First-principles data

(10-10) Sr2Ni4GeSi surface (space group P-3m1), 3.5 Å film
functional: HISS
remark: doubtful
density of states N(E) averaged over approximately EF ± 0.2 eV: 0.610 states/eV per atom

La2Pd2Au3 (space group C2/m), (001) surface, 13.4 Å film
functional: DFT (r2SCAN)
density of states N(E) averaged over approximately EF ± 0.2 eV: 0.493 states/eV per atom

Zr3NO (space group R-3)
functional: SOGGA
density of states N(E) averaged over approximately EF ± 0.2 eV: 0.493 states/eV per atom

SrPuO4 (space group R-3m), (11-20) surface, 5.8 Å film
functional: LDA+U
remark: doubtful
density of states N(E) averaged over approximately EF ± 0.2 eV: 0.677 states/eV per atom
spin polarisation in the vicinity of the Fermi level: 42.06 %